Calculated properties

Crystal & Space group & Case & Theory & Remark & Result \\
\hline
C in-diffusion at Ni/Si-terminated NiSi(111) & - & in the b < a < c setting, C surface density 1.3 atoms/nm², from the most stable site in the top 2.15 Å to the most stable site 2.15 to 4.3 Å below the surface & rev-vdW-DF2 & not checked against measurements; a host atom moved far off its site; not the effective barrier, as the route passes a lower minimum that would trap the atom & energy of the saddle point relative to the starting site (without zero-point energy) 1.15 eV \\
m-zirconia & - & La$_{Zr}$-V$_{O}$ associate, charge +2, spin 1/2, on the O site with 3 Zr at a mean 2.09 Å, about C1 symmetry, nucleus: La with 7 O at 2.24 to 3.00 Å, part of the defect, 3.29 Å from the atom with the most spin & HSE06 & the isotropic part lacks core polarization & principal ¹³⁹La hyperfine value (smallest in size) -5.56 MHz; principal ¹³⁹La hyperfine value (middle in size) -6.94 MHz; principal ¹³⁹La hyperfine value (largest in size) -7.99 MHz \\
amorphous Si2N2O with 1.7 NH2, 3.4 OH and 3.4 NH per nm² & - & etch step (*O)Si(OH)3 + H2O(g) → *OH + Si(OH)4(g) (H2O breaking the last Si-O back bond; once the site has reacted with 2 H2O), at the Si that starts bonded to O at 1.62, O at 1.62, O at 1.63 and O at 1.63 Å, whose 1.62 Å bond breaks, 1.18 nm² cell & RPBE//r2SCAN+rVV10 & r2SCAN+rVV10 missed its lab check on barriers; its edge-sharing tetrahedra may be unusually reactive; one patch of a glass that a learned potential made; one site of one small amorphous model; the surface is metastable, as it has a lower form & activation barrier (from the adsorbed state) 1.67 eV; transition-state energy (relative to the separated reactants) 1.52 eV; reverse barrier (from the adsorbed products) 1.46 eV \\
Si–Ge bond cleavage in Si(OH)$_{3}$-Ge(SiH$_{3}$)$_{3}$ (a cluster model of SiGe) by F⁻ in aqueous solution & - & 3 extra explicit H2O, [etchant] = 1 M, associative pathway & LC-ωPBE-D3(BJ)/SMD//B3LYP-D4 & this method missed its lab check & Gibbs energy of the product complex relative to the separated reactants (25 °C) -40.1 kJ/mol \\
silicon (100)-(2×1) surface, dimer dangling bonds each saturated by one H & - & reaction Si-H* + Co(iPr-amd)2 → Si-Co(iPr-amd)* + HiPr-amd (ligand exchange on a hydrogen-ended surface; iPr-amd = N,N'-diisopropylacetamidinato), 1.18 nm² surface cell & r2SCAN+rVV10 & not checked against measurements & overall barrier (largest rise from any state to a later one, desorption included) 1.57 eV \\
amorphous InGaZnO$_{4}$ quenched at 270 K/ps & - & O atom (neighbours Ga at 1.92 Å (which has 5 O), Zn at 1.98 Å (5 O), In at 2.08 Å (6 O)), pristine, quenched model 8, 1 eV broadening, energies calibrated against the measured ZnO peak & r2SCAN with a full core hole & not checked against measurements; a learned potential made the glass & peak cross-section of the O K-edge absorption (1st of 4 peaks) 0.86 Mb; peak cross-section of the O K-edge absorption (2nd of 4 peaks) 0.84 Mb; peak cross-section of the O K-edge absorption (3rd of 4 peaks) 0.82 Mb; peak cross-section of the O K-edge absorption (4th of 4 peaks) 0.62 Mb \\
HCOOH* dissociating to HCOO* + H* on Ru(10$\bar{1}$5) at 1.2 chd/nm² & - & 1.69 nm² cell, chd: 1,3-cyclohexadiene & r2SCAN+rVV10//rev-vdW-DF2 & not checked against measurements & reaction energy (each species adsorbed separately) -1.34 eV \\
a-Ga-Zn-O (cation ratio Ga:Zn = 2:1) & - & O atom (bonded to 2 Ga and 1 Zn; 2.70 Å from the defect) at interstitial H (charge -1; as H on metal; nearest metals Zn at 1.7 Å, Ga at 1.7 Å, Ga at 2.8 Å, Ga at 3.0 Å and Ga at 3.4 Å) & LAK on r2SCAN geometries & such values missed their lab check; a learned potential made the glass; usually not the lowest form at this charge & quadrupole coupling C_Q of ¹⁷O 4.86 MHz \\
wet-chemical oxidation of the germanium–tin bond in GeH$_{2}$(OH)–SnH$_{3}$ (GeSn cluster model) by aqueous peracetic acid & - & single-step oxidation in 1 M etchant, 3 extra water molecules treated explicitly & LC-ωPBE-D3(BJ)/SMD//B3LYP-D4 & this method missed its lab check & Gibbs energy barrier at 25 °C (largest rise from the reactants or any minimum reached first) 132.5 kJ/mol; log10 of the Eyring rate per bond in s⁻¹ (25 °C, 1 mol/L of etchant) -10.4 \\
4H-silicon carbide & - & Al$_{C}$ defect, 4H, h-site C, charge +4, 1 unpaired electron, Al relaxed away from the site like an interstitial beside a vacancy, defect density 1e20 cm⁻³, without scattering by free carriers & HSE06 (partly with r2SCAN force constants) + T-matrix and Boltzmann transport & the same calculation in r2SCAN missed its lab check on dopants that give free carriers; the defect's scattering is probably a little low; leaves out scattering by the defect's spin or reorientation; rough, as its electronic state depends on the k-points & lattice thermal conductivity at 300 K (perpendicular to c) 129 W/(m K); lattice thermal conductivity at 300 K (along c) 117 W/(m K) \\
HfO2 & Pca21 & N on O's site, charge +3, at a 3-fold site of O, C1 symmetry, atom: the defect's N, with 2 O and 3 Hf as neighbours & r2SCAN & - & on-site force constant (stiffest axis, with all other atoms held) 33.1 eV/Å²; on-site force constant (middle axis, with all other atoms held) 24.9 eV/Å²; on-site force constant (softest axis, with all other atoms held) 11.9 eV/Å² \\
La/H co-substituted tetragonal Hf$_{0.5}$Zr$_{0.5}$O$_{2}$ of space group P42/nmc, with La on 3.12% of cation sites and H on 1.56% of anion sites & - & relaxed lattice parameters and positions (zero stress), one Zr$_{16}$Hf$_{15}$LaO$_{63}$H SQS, no configurational averaging & PBEsol & not checked against measurements & mean optical permittivity 5.38 \\
amorphous InGaZnO_x (In/Ga/Zn molar ratio 1/3/6) & - & Zn atom (bonded to 4 O; 3.97 Å from the defect) at interstitial H (charge +1; as a hydroxyl; nearest metals Zn at 2.3 Å, Ga at 2.5 Å, Ga at 2.6 Å, Zn at 2.7 Å and Ga at 3.1 Å) & r2SCAN & not checked against measurements; a learned potential made the glass; without the cell's charged background, about 0.2 eV higher per unit of positive charge; with the core hole its sign may differ & initial-state Zn 1s binding-energy shift (relative to its element's mean in the defect-free film) 0.07 eV; initial-state Zn 1s binding-energy shift (relative to the same atom without the defect) 0.00 eV \\
substitutional P at the Si dangling-bond site (three N neighbours) near the interface between Si$_{3}$N$_{4}$ and the polar faces of Al$_{0.25}$Ga$_{0.75}$N & - & depth 5.1 Å in a-Si$_{3}$N$_{4}$ from interface 2 with the N face (000$\bar{1}$) of Al$_{0.25}$Ga$_{0.75}$N & HSE06 & one site in one model; the defect moves or rebonds away from this site & net spin moment (charge state +2) 0.00 μB; length of the P atom's shortest bond, to N (charge state +2) 1.518 Å; intrinsic atomic orbital (IAO) charge of the P atom (charge state +2) 1.68 e \\
gallium arsenide (GaAs) & F$\bar{4}$3m, No. 216 & vacancy on the Ga sublattice at the As core of the perfect 60° dislocation, Burgers vector 1/2⟨110⟩, line along ⟨110⟩, glide plane (111), core structure: glide set, with a 5/7 ring and a single period, one defect per 16.0 Å of line & HSE06 on r2SCAN geometries & not checked against measurements & most stable charge state (at the core, Fermi level at mid-gap) 1 e; most stable charge state (in the bulk, Fermi level at mid-gap) -2 e; transition level above the bulk valence band (+3/+1, in the bulk) 0.19 eV; transition level above the bulk valence band (+1/-2, in the bulk) 0.51 eV; transition level above the bulk valence band (-2/-3, in the bulk) 0.71 eV \\
single Co adatom on Ta(110) with Ni in a quarter of its top layer & - & - & PBEsol & the same calculation in r2SCAN+rVV10 missed its lab check on metal adatoms; functionals disagree on its spin; the added element's arrangement is assumed; one such structure, met by chance & adsorption energy from the free atom, once it has entered or rearranged the surface -5.676 eV \\
isolated Ag adatom on Mo(110) under 1.5% biaxial compressive strain & - & - & RPBE & not checked against measurements & hopping diffusion barrier in the easiest direction 0.134 eV \\
gas-phase reaction Fe(C6H6)(dmbd) → Fe(C6H6) + dmbd & - & dmbd: 2,3-dimethylbutadiene & a collision-limit estimate on CCSD(T)//PBE0-D3(BJ) & not checked against measurements; a large T1 diagnostic; the program warned about an electronic state & log10 of an upper bound on the high-pressure rate constant in s⁻¹ (200 °C) -12.9; log10 of an upper bound on the high-pressure rate constant in s⁻¹ (300 °C) -7.2; log10 of an upper bound on the high-pressure rate constant in s⁻¹ (400 °C) -3.2 \\
lone gallium adatom on otherwise adsorbate-free β-Si$_{3}$N$_{4}$(0001) & - & - & rev-vdW-DF2 & the same calculation in r2SCAN+rVV10 missed its lab check on metal adatoms; the adatom is metastable, as it's lower once it enters or rearranges the surface; the surface is metastable, as it has a lower form & adsorption energy from the free atom (negative if bound) -2.946 eV \\
Ge_i in amorphous TiN & - & relaxed from the largest voids, site-averaged & r2SCAN & not checked against measurements; a learned potential made the glass; the glass settled further at some sites & solution energy (against bulk Ge) 1.20 eV \\
amorphous InGaZnO_x (In/Ga/Zn molar ratio 2/3/1) & - & O atom (neighbours Ga at 1.83 Å (which has 4 O), Ga at 1.91 Å (5 O), Zn at 1.91 Å (4 O); 1.79 Å from the defect) at an O vacancy (charge +2; the missing O was bonded to 1 In, 1 Ga and 1 Zn; nearest metals Zn at 1.7 Å, Ga at 1.9 Å, In at 2.3 Å, Ga at 3.5 Å and Ga at 3.8 Å) & HSE06 ΔSCF on r2SCAN geometries & not checked against measurements; a learned potential made the glass; without the cell's charged background, about 0.2 eV higher per unit of positive charge & core-level O 1s binding-energy shift (relative to its element's mean in the defect-free film) 0.54 eV \\
Lu$_{2}$Au$_{2}$In & P4/mbm, No. 127 & single-crystalline, (001) top surface, in-plane current with I ⟂ [100], specularity parameter p = 0 at all surfaces & RPBE + a Boltzmann size-effect model & not checked against measurements; its bulk resistivity comes from a calculation that missed its lab check; the phonons aren't converged; the lattice has imaginary phonons at 295 K in one or more functionals & square-wire resistivity at 295 K (5 nm wide) 89.4 μΩ cm; square-wire resistivity at 295 K (10 nm wide) 71.9 μΩ cm; square-wire resistivity at 295 K (20 nm wide) 63.2 μΩ cm \\
surface-hydroxylated α-Al$_{2}$O$_{3}$(0001) with bridge-bonded OH at an areal density of 15.3 nm⁻² & - & gain peak (mostly the antisymmetric C-H stretch of CH3 bonded to O) in the infrared difference spectrum (after less before, reacting groups only, field normal to the surface, 20 cm-1 line width) of the step O-H* + SiPh(OMe)3 → O-SiPh(OMe)2* + MeOH, cell area 1.4 nm² & r2SCAN+rVV10 & such values missed their lab check in r2SCAN+rVV10; the product may have lower forms & harmonic wavenumber 3079 cm-1 \\
reaction Rh(C2H4)2(acac)* → Rh(CH3C(O)CHC(CH2)O)(C2H4)2* + H* on Rh(211) precovered with 5.6 Al per nm² & - & 1.78 nm² cell, acac: acetylacetonate & harmonic transition-state theory on r2SCAN+rVV10//rev-vdW-DF2 & the same calculation in rev-vdW-DF2 missed its lab check on clean surfaces' barriers; the slab's lower magnetic state isn't used; may be too fast, as any rise to the separated fragments isn't counted & log10 of the reaction probability per collision from the gas (300 °C) 0.0 \\
one adsorbed Pd atom on the bare (100) surface of TaC & - & - & r2SCAN+rVV10 & this method missed its lab check on barriers & hopping diffusion barrier in the easiest direction 0.325 eV \\
In-doped BaTiO$_{3}$ perovskite with 1 In on Ti sites and 1 interstitial hydrogen per 8 f.u. & - & lowest-energy configuration found, zero stress, space group P1, pseudocubic axes with a ≤ b ≤ c & PBEsol & the same calculation in PBEsol on the r2SCAN+rVV10 structure missed its lab check & optical permittivity along a 5.66; optical permittivity along b 5.48; optical permittivity along c 5.36 \\
unsupported AlN(110) film (NaCl structure, Fm-3m, 10 cation layers) & - & 2×2 surface unit cell, area 46 Å², H$_{2}$O adsorbed on both sides, 2 on each & PBEsol on r2SCAN+rVV10 geometries & not checked against measurements & energy relative to the bulk wurtzite (P63mc) phase and free H2O at 0 K 264.8 meV per cation; energy of the crystal that it was cut from relative to the bulk wurtzite (P63mc) phase 207.2 meV per cation \\
Ag$_{3}$Sn & Pmmn, No. 59 & mode I cleavage on (001), orthorhombic D0a with b < c < a, 1.75 Å plane spacing across the cut, Ag+Sn-terminated on both sides & r2SCAN & - & rigid separation energy (at a rigid opening of 0.15 Å) 0.037 J/m²; rigid separation energy (at a rigid opening of 0.3 Å) 0.130 J/m²; rigid separation energy (at a rigid opening of 0.45 Å) 0.251 J/m²; rigid separation energy (at a rigid opening of 0.6 Å) 0.382 J/m²; rigid separation energy (at a rigid opening of 0.8 Å) 0.557 J/m²; rigid separation energy (at a rigid opening of 1.05 Å) 0.756 J/m² \\
a-In-Ga-O (cation ratio In:Ga = 1:5) & - & O atom (neighbours Ga at 1.83 Å (which has 4 O), Ga at 1.84 Å (4 O), In at 2.19 Å (6 O)), pristine, quenched model 6, 1 eV broadening, energies calibrated against the measured ZnO peak & r2SCAN with a full core hole & not checked against measurements; a learned potential made the glass & peak cross-section of the O K-edge absorption (1st of 3 peaks) 1.07 Mb; peak cross-section of the O K-edge absorption (2nd of 3 peaks) 0.95 Mb; peak cross-section of the O K-edge absorption (3rd of 3 peaks) 0.38 Mb \\
F2 adsorbed on bare Cu(100) & - & coverage 0.99 per nm², reacted: split into 2 × F (on Cu), 1 F-F bond opened & r2SCAN+rVV10 & this method missed its lab check & reactive adsorption energy from the gas (negative if exothermic) -6.71 eV \\
monoclinic (P21/c) ZrO2 with Ge on 3.12% of the cation sites and Ce on 3.12% of the cation sites & - & stress-free, one quasi-random Zr30GeCeO64 cell & HSE06 & not checked against measurements & mean optical permittivity 4.52 \\
surface step Al(CH$_{3}$)Cl(ads) → AlCl(ads) + CH$_{3}$(ads) on Al/Rh-terminated RhAl(110) with a preadsorbed Al(CH$_{3}$) coverage of 5.9 nm⁻² & - & surface cell area 1.01 nm² & harmonic transition-state theory on r2SCAN+rVV10//rev-vdW-DF2 & the same calculation in rev-vdW-DF2 missed its lab check on clean surfaces' barriers; the layer rearranges into a higher form than its reference, and a lower one may exist; a lower path, on which other bonds change too, may exist; only an estimate, as no saddle converged & log10 of the forward rate constant in s⁻¹ (200 °C) -27.0; log10 of the forward rate constant in s⁻¹ (300 °C) -20.1; log10 of the forward rate constant in s⁻¹ (400 °C) -15.2; log10 of the backward rate constant in s⁻¹ (300 °C, per site at unit coverages) -9.7 \\